First-principles data

AsInO6Si (P312) was studied in r2SCAN+rVV10, where its formation energy from the elements equals -2.13 eV/atom.

Within G0W0@r2SCAN, KTe2Y (R-3m) (start: r²SCAN) is found to have a smallest vertical quasi-particle gap at the G₀W₀ level with an r²SCAN reference of 3.66 eV and a r2SCAN-based G0W0 direct–fundamental gap difference of 1.02 eV.